r2SCAN on HSE06 geometries predicts that substitutional Au on the Hf site in monoclinic HfO2 (charge +2, spin 1/2, about C1 symmetry, nucleus: O with 3 Hf at 2.15 to 2.20 Å, with the most spin) (remark: in a test radical the isotropic part was over 25% off the all-electron value) has an isotropic ¹⁷O hyperfine coupling a of -86.7 MHz and an axial ¹⁷O hyperfine coupling b (A∥ = a + 2b) of -106 MHz.
rev-vdW-DF2 gives SiN(CH3)2 adsorbed on Mo/Si-terminated tetragonal MoSi2(110) a shortest bond from adsorbate N to surface Mo of 2.28 Å, a shortest bond from adsorbate Si to surface Si of 2.33 Å, a shortest bond from adsorbate Si to surface Mo of 2.80 Å, a C-N bond length within the adsorbate of 1.48 Å and a N-Si bond length within the adsorbate of 1.89 Å.
PBEsol at r2SCAN's lattice gives substitutional Cl on the C site complexed with a Si-on-C antisite in 4H-CSi (4H polytype, charge +3, C1 symmetry, local vibrational mode: the highest of 2, in a phonon gap) (remark: its lab check passed, but had no case like this) a harmonic wavenumber of 677 cm-1.
PBE0-D3(BJ) on r2SCAN+rVV10 geometries predicts that the reaction Si-O + H2 → Si-H + H-O of one molecule with one Si-O bond in PSG with a 1:8 P:Si atomic ratio (modeled as Si32P4O74) (mean of representative bonds, n = 3) (remark: barely checked against measurements; the glass is a bond-switching model; probably about 0.2 eV too low, to judge by coupled cluster on molecules) has a transition-state energy (relative to the free gas and the empty glass) of 2.68 eV and an activation barrier (from the molecule's lowest state beside the bond) of 2.69 eV.
r2SCAN predicts that an O atom (bonded to 2 In and 2 Ga at 1.96 to 2.24 Å) in amorphous In-Ga-O with In:Ga = 1:5 (melt-quench model no. 2, without defects) (remark: such values missed their lab check; a learned potential made the glass) has a quadrupole coupling C_Q of ¹⁷O of -3.06 MHz and a field-gradient asymmetry η of 0.64.
ωB97X-D3(BJ) predicts that gaseous CH2NHMe⁻ (singlet, anion of: methylaminomethyl radical) (remark: more diffuse functions might bind the anion more; the ion is at best metastable) has a shortest C-H bond length of 1.098 Å, a longest C-H bond length of 1.110 Å, a shortest C-N bond length of 1.446 Å, a longest C-N bond length of 1.511 Å and a N-H bond length of 1.013 Å.
DD-PBE0 + transition-state theory with r2SCAN prefactors gives hydrogen interstitial (H_i) in amorphous Ga-Zn oxide with Ga:Zn = 1:5 (realization no. 2 of the 150-atom cell) (remark: a learned potential made the glass; the activation energy is too high, to judge by measurements) a log10 of the defect's diffusivity in cm²/s (charge +1, at 100 °C) of -18.6, a log10 of the defect's diffusivity in cm²/s (charge +1, at 200 °C) of -14.9, a log10 of the defect's diffusivity in cm²/s (charge +1, at 300 °C) of -12.5 and a log10 of the defect's diffusivity in cm²/s (charge +1, at 400 °C) of -10.9.
PBEsol Born charges gives the cell's unreacted Ge-H bonds (9, held in place) around the step GeH4(g) → GeH3* + H* (at two bonded surface atoms (bare Ge and bare Ge)) on otherwise H-covered Ge(110) (1.4 nm² cell) (remark: not checked against measurements; the product may have lower forms; rough, from few k-points) a summed infrared intensity of their stretches (after the step, field normal to the surface) of 114 km/mol.